Computed values

Within MACE-MPA-0 (machine-learned potential), a neutral Al vacancy (site 1 of 3) in PdZnAl<sub>6</sub> (Pmmm) (32-atom simulation cell, with respect to the elemental phases) is found to have a formation energy E<sub>f</sub> of 0.59 eV. WMoGeSi<sub>3</sub>(010) (Amm2) (9.1 Å thick film) was studied in DFT (PBEsol), where its workfunction equals 4.40 eV. NbRuSb half-Heusler(110) (10.9 Å thick film) was studied in revPBE (remark: doubtful: it includes the strain energy of another functional's geometry), where its surface energy per unit area equals 1.73 J m⁻². Within PET-OMat-S (machine-learned potential), a Sc dopant on an In site in InAlO<sub>3</sub> (R32) (on 1 of 8 sublattice sites) is found to have a substitution energy E<sub>sub</sub> of -4.94 eV. Within r²SCAN+D3(BJ), wurtzite aluminum phosphide(10-10) (P6<sub>3</sub>mc) (13.4 Å thick film) is found to have an IP of 5.91 eV. An O dopant on a C site (site 2 of 3) in Hf<sub>2</sub>Ta<sub>3</sub>C<sub>5</sub> (R-3m) (x_O = 6.67%) was studied in r2SCAN meta-GGA, where its a-axis lattice constant equals 3.207 angstrom, its unit-cell parameter c equals 39.20 angstrom, its average distance from the impurity site to the 6 nearest atoms equals 2.383 angstrom and its volume change per atom equals 0.276 %. Within MACE-MPA-0 (machine-learned potential), Si<sub>5</sub>CGe<sub>4</sub>(100) (Imm2) (3.7 Å thick film) is found to have a surface energy per unit area of 0.73 J m⁻². Within DFT (PBEsol), copper aluminum ditelluride (CuAlTe<sub>2</sub>) (P3m1) is found to have a formation enthalpy of -0.21 eV/atom. Y<sub>2</sub>Sc<sub>3</sub>N<sub>5</sub>(100) (C2/m) (19.1 Å thick film) was studied in DFT-LDA (remark: doubtful: the gap is so narrow that the bands may be crossed or inverted), where its calculated energy gap equals 0.12 eV. A Bi dopant on a Se site in Sn<sub>2</sub>S<sub>3</sub>Se (Pmc2<sub>1</sub>) (on 1 of 4 sublattice sites) was studied in SevenNet-0+D3(BJ) (machine-learned potential), where its substitution energy E<sub>sub</sub> equals 1.00 eV. The (100) surface of Ti2W3 (C2/m) (6.4 Å film) was studied in rev-vdW-DF2, where its workfunction equals 4.64 eV. A (001) film of MnO (about 11 Å thick) was studied in DFT (PBEsol) (remark: not the ground state), where its workfunction equals 3.01 eV. Within DFT (PBEsol), a Ti dopant on an In site (site 2 of 2) in InGa<sub>2</sub>As<sub>3</sub> (R3) (on 1 of 4 sublattice sites) (remark: doubtful: the moment doesn't fit the electron count, so bands are partly filled on this k-mesh) is found to have a calculated largest gap near E<sub>F</sub> of 0.205 eV and a calculated energy gap between occupied and unoccupied states of 0.000 eV. The (11-20) surface of NiCuAl3 (P3m1) (8.1 Å film) was studied in DFT (PBEsol), where its average nearest-neighbor distance equals 2.406 angstrom, its slab thickness between the outermost nuclei equals 6.264 angstrom and its separation of the closest pair of atoms equals 2.336 angstrom. Within DFT (PBE), the (010) surface of Cu2GaAlO4 (C2/m) (5.9 Å film) is found to have an IP of 4.87 eV. Within PET-MAD-S 1.6 (machine-learned potential), the (11-20) facet of zinc silicon nitride (ZnSiN<sub>2</sub>) (P3m1) (13.8 Å thick film) is found to have a surface energy per unit area of 1.11 J m⁻². A film with its surfaces parallel to the (10-10) planes of CsY (thickness ≈ 8 Å, Rb substituted for the outermost Cs) was studied in DFT (PBEsol), where its average nearest-neighbor distance equals 3.489 angstrom, its thickness d from the bottommost to the topmost atom equals 8.064 angstrom and its nearest-neighbor distance between a substituted site and the rest of the film equals 4.487 angstrom. SnGe<sub>3</sub>(100) (Pmn2<sub>1</sub>) (H-terminated 6.3 Å slab) was studied in DFT (PBE), where its electron affinity (EA) equals 3.28 eV. The (001) facet of magnesium metagermanate (MgGeO<sub>3</sub>) (C2/m) (18.7 Å thick film) was studied in DFT (PBEsol), where its IP equals 6.38 eV. Within r2SCAN meta-GGA, a Ta dopant on a Sb site in lanthanum orthoantimonate (LaSbO<sub>4</sub>) (Pbcn) (on 1 of 8 sublattice sites) is found to have a calculated largest gap near E<sub>F</sub> of 3.920 eV and a calculated energy gap between occupied and unoccupied states of 3.920 eV. Within DFT (PBEsol), a film with its surfaces parallel to the (001) planes of PdAu (thickness ≈ 12 Å, indexed as {111} in the underlying cubic cell) is found to have an a-axis lattice constant of 2.817 angstrom, a b lattice parameter of 4.860 angstrom, an average nearest-neighbor distance of 2.788 angstrom and a thickness d from the bottommost to the topmost atom of 9.235 angstrom. Ta2Nb2P3N (C2) was studied in WC, where its calculated energy gap between occupied and unoccupied states equals 0.000 eV. A neutral Co vacancy (next to 6 Co and 8 Fe) in Fe<sub>2</sub>Co<sub>3</sub>Ga (P4/mmm) (periodic cell with 24 atoms) was studied in DFT (PBEsol), where its average DOS within approximately ±0.4 eV of the Fermi level equals 0.579 states/eV per atom, its electron spin polarization in an energy window around E<sub>F</sub> equals -28.23 %, its total spin magnetic moment of the cell equals 35.98 Bohr magnetons and its largest atomic spin magnetic moment equals 2.749 Bohr magnetons. Within DFT (PBEsol), beta-yttrium pyrosilicate(110) (C2/m) (10.7 Å thick film) is found to have an average nearest-neighbor distance of 1.738 angstrom, a slab thickness between the outermost nuclei of 9.627 angstrom and a separation of the closest pair of atoms of 1.620 angstrom. zinc blende cadmium telluride(110) (F-43m) (11.7 Å thick film) was studied in revPBE (remark: doubtful: it includes the strain energy of another functional's geometry), where its surface energy per unit area equals 0.21 J m⁻². Within DFT-LDA, ZrSiC<sub>2</sub> (R3m) is found to have a CBM effective mass of 0.50 m_0. A Br dopant on a Te site (next to 3 Pt) in PtPdTe<sub>4</sub> (P-3m1) (on 1 of 16 sublattice sites) was studied in PET-OMAD-S (machine-learned potential), where its substitution energy E<sub>sub</sub> equals 0.41 eV. A sheet of SnSb2Te4 was studied in PBE+D3, where its calculated largest gap near E<sub>F</sub> equals 0.723 eV and its calculated energy gap between occupied and unoccupied states equals 0.723 eV. A sheet of Bi2Sb4Se3Te6 (C2/m) (2 layers) was studied in PBE+D3(BJ), where its average nearest-neighbor distance equals 2.983 angstrom, its thickness d from the bottommost to the topmost atom equals 17.08 angstrom and its average spacing between neighboring layers equals 9.894 angstrom. Within DFT (PBEsol), BiSbSeTe<sub>2</sub>(010) (Cm) (4.2 Å thick film) is found to have an IP of 4.82 eV. SrCdZnAs2 (P3m1) was studied in DFT (PBEsol), where its B<sub>0</sub> equals 56 GPa. The (001) facet of nickel monosilicide (NiSi) (Pmmn) (14.0 Å thick film) was studied in DFT (PBE), where its average DOS within approximately ±0.2 eV of the Fermi level equals 0.399 states/eV per atom.